{"compound": "a single Ru adatom at a B step (with a triangular microfacet), with W in every third site of its edge, of Ru(0001)", "method": "PBEsol", "remark": "the added element's arrangement is assumed", "dNN(W) at the step foot [Å]": 2.49, "qB at the foot of the step [e]": -0.20, "absolute value of the Hirshfeld magnetic moment at the step's foot [μ_B]": 0.00}
{"compound": "Mo adatom on W(110)", "method": "r2SCAN+rVV10", "distance to the closest W atom at the energetically most favorable site [Å]": 2.44, "had at the global-minimum site (zero at the clean surface's outermost atom) [Å]": 1.84, "Bader charge at the preferred adsorption site [e]": -0.10, "size of the adatom's Hirshfeld spin moment at its lowest-energy binding site [μ_B]": 0.00}
{"compound": "isolated tungsten adatom on a two-layer pseudomorphic tungsten film on the (110) surface of molybdenum", "method": "r2SCAN+rVV10", "remark": "the added element's arrangement is assumed", "distance to the closest W atom at the energetically most favorable site [Å]": 2.44, "had at the global-minimum site (zero at the clean surface's outermost atom) [Å]": 1.84, "Bader charge at the preferred adsorption site [e]": -0.20, "size of the adatom's Hirshfeld spin moment at its lowest-energy binding site [μ_B]": 0.00}
{"compound": "a single H adatom on monolayer WSe2", "method": "r2SCAN+rVV10", "distance to the closest W atom at the energetically most favorable site [Å]": 1.85, "had at the global-minimum site (zero at the clean surface's outermost atom) [Å]": -1.66, "Bader charge at the preferred adsorption site [e]": -0.35, "size of the adatom's Hirshfeld spin moment at its lowest-energy binding site [μ_B]": 0.02}
{"compound": "single H adatom on clean tetragonal W2N(001) (β-Mo2N structure)", "method": "rev-vdW-DF2", "remark": "the surface is metastable, as it has a lower form", "nearest-neighbor W distance at the saddle point of the minimum-barrier hop [Å]": 1.84, "height above the topmost atom of the clean surface at the saddle point of the lowest-barrier hop [Å]": 1.16, "Bader charge at the transition state for the most favourable hop [e]": -0.39, "absolute Hirshfeld spin moment of the adatom at the saddle point of the easiest hop [μ_B]": 0.00}
{"compound": "single Ru adatom on one layer of pseudomorphic W on Ta(110)", "method": "r2SCAN+rVV10", "remark": "the added element's arrangement is assumed", "distance to the closest W atom at the energetically most favorable site [Å]": 2.38, "had at the global-minimum site (zero at the clean surface's outermost atom) [Å]": 1.70, "Bader charge at the preferred adsorption site [e]": -0.68, "size of the adatom's Hirshfeld spin moment at its lowest-energy binding site [μ_B]": 0.00}
{"compound": "a single Rh adatom on Rh(111) with W in a quarter of its top layer", "method": "PBEsol", "remark": "the added element's arrangement is assumed", "distance to the closest W atom at the energetically most favorable site [Å]": 2.29, "had at the global-minimum site (zero at the clean surface's outermost atom) [Å]": 1.81, "Bader charge at the preferred adsorption site [e]": -0.20, "size of the adatom's Hirshfeld spin moment at its lowest-energy binding site [μ_B]": 0.00}